Calculated properties

Q: What does optB88-vdW//rev-vdW-DF2 give for MoCl5* → MoCl4* + Cl* on Mo(321) precovered with 7.2 Cl/nm² (slab area 1.11 × 10⁻¹⁴ cm² per cell) (remark: the same calculation in rev-vdW-DF2 missed its lab check on clean surfaces' barriers; the layer rearranges into a higher form than its reference, and a lower one may exist; the barrier may be too high, as the path starts above the reactants' lowest state; no saddle was found on the path)?
A: The energy of the proposed path's top above the adsorbed reactant is 0.32 eV.

Task: estimate the DFT-HSE06 result for the point defect Ir_Al in α-Al2O3 (charge +2, spin 1, about C1 symmetry, nucleus: Al with 6 O at 1.79 to 2.12 Å, 2.89 Å from the atom with the most spin).
Answer: quadrupole coupling eQVzz/h of ²⁷Al -4.09 MHz, field-gradient asymmetry η 0.27, net spin on the atom (in its Voronoi cell) 0.003 electrons, net s spin on the atom (in its PAW sphere) 0.001 electrons and net p spin on the atom (in its PAW sphere) 0.001 electrons

Task: estimate the transition-state theory on RPBE with r²SCAN+rVV10's prefactor result for a single Bi adatom on Al(100) (remark: the same calculation in r2SCAN+rVV10 missed its lab check on barriers).
Answer: rate per path of hopping in the easiest direction (25 °C) 340 s⁻¹, rate per path of hopping in the easiest direction (100 °C) 29000 s⁻¹, rate per path of hopping in the easiest direction (250 °C) 4.6e+06 s⁻¹ and rate per path of hopping in the easiest direction (400 °C) 7.7e+07 s⁻¹

Task: estimate the HSE06 (partly with r²SCAN force constants) + T-matrix result for the point defect N_O in m-HfO2 (O(3-fold) site, +4 charge state, 1 unpaired spin(s), N relaxed away, forming an interstitial–vacancy-pair-like geometry) (remark: not checked against measurements; the defect's scattering is probably a little low; a charged defect's resonance can depend on the cell's size; leaves out scattering by the defect's spin or reorientation; the host's anharmonic force constants fit less well than usual).
Answer: lowest resonant phonon-scattering frequency (sharp or broad, from the scattering phase shifts) 5.2 THz

Q: What does TASK give for an O vacancy with added N near the interface of amorphous HfO2 on amorphous InGa3Zn2O8 (0.2 Å into the amorphous HfO2 from interface 1) (remark: one site in one model; includes a wider rearrangement of the stack; the same calculation in HSE06 missed its lab check)?
A: The transition level above valence band of amorphous InGa3Zn2O8 (+5/+4) is 1.33 eV.

Q: What does RPBE on rescaled r²SCAN geometries give for an unsupported 1.12-nm-thick nanosheet with (101) faces, made of Mo2N (space group I4_1/amd) (18-atomic-layer slab with two Mo-terminated surfaces, each cleaved 0.94 Å above the underlying mixed Mo–N layer) (remark: not checked against measurements)?
A: The excess energy over the bulk crystal (0 K) is 0.328 eV/atom and the excess energy per nominal surface area (0 K) is 2.44 J/m².

Q: What does rev-vdW-DF2 give for subsurface interstitial H under the Al-terminated NiAl(100) surface (1.5 H atoms/nm², most stable site up to 2.15 Å deep) (remark: this method missed its lab check on pure metals)?
A: The energy relative to H on the surface is 1.28 eV.

Task: estimate the HISS result for V_O with NH added, near the amorphous HfO2/amorphous In2O3 interface (at a depth of 0.6 Å in amorphous In2O3 from interface 1) (remark: one site in one model; a lower state of another sort isn't counted; a lower structure may be missing; the passivant doesn't stay bonded at the defect; includes a wider rearrangement of the stack; not checked against measurements).
Answer: binding energy (positive if bound) relative to a free NH radical (Fermi level at the VBM of amorphous In2O3) 10.29 eV

Task: estimate the DFT-r2SCAN result for the H_i–Be_Al pair in AlN (charge 0, atom: N with 1 Be at 1.72 Å and 3 Al at 1.89 Å, 1.7 Å from the defect).
Answer: Bader charge of N (ground state) -2.40 e and change in the Bader charge of N (from the perfect crystal) 0.00 e

Task: estimate the DFT-r2SCAN result for fcc Rh Σ9 (114)[1-10] symmetrical tilt grain boundary with Sn impurity (substituted for the most compressed Rh atom, one solute atom per 1.23 nm² of grain boundary) (remark: this method missed its lab check).
Answer: segregation energy from a substitutional site in bulk Rh (negative if bound) 0.12 eV

Task: estimate the HSE06+D3(BJ) result for an S vacancy with added 2 H near the interface of amorphous HfO2 on monolayer MoS2 (1.5 Å into the monolayer MoS2 from interface 1) (remark: one site in one model; its depth differs with its charge; not checked against measurements).
Answer: binding energy (positive if bound) relative to 2 separate atoms of interstitial H 0.2 Å into the amorphous HfO2 (Fermi level at the CBM of monolayer MoS2) -0.02 eV

Q: What does G0W0 from r²SCAN + r²SCAN+rVV10 relaxation energies give for the point defect As_Mg in ordered Mg0.5Zn0.5Se (space group P-4m2) (atomically ordered alloy) (remark: the host's gap may be too narrow; not converged with the cell's size; not checked against measurements)?
A: The transition level above valence band (+2/+1) is 0.68 eV, the transition level above valence band (+1/0) is 2.34 eV and the transition level above valence band (0/-1) is 2.85 eV.